DFT results

[r2SCAN and HSE06] CrGeON [Pmc21]: static dielectric constant = 13.0